First-principles data

Q: What does ωB97M-V//PBE0-D3(BJ) give for gaseous Ge(NMe2)2?
A: The ground-state spin multiplicity is 1.

Task: estimate the ωB97M-V//ωB97X-D3(BJ) result for gaseous RhF2⁺ (cation of: rhodium difluoride).
Answer: ground-state spin multiplicity 3

Q: What does ωB97M-V//PBE0-D3(BJ) give for gaseous [Ag(Me-amd)]2 (Me-amd: N,N'-dimethylacetamidinato)?
A: The ground-state spin multiplicity is 1.

Task: estimate the ωB97M-V//ωB97X-D3(BJ) result for gaseous PtCl2 (name: platinum dichloride).
Answer: ground-state spin multiplicity 3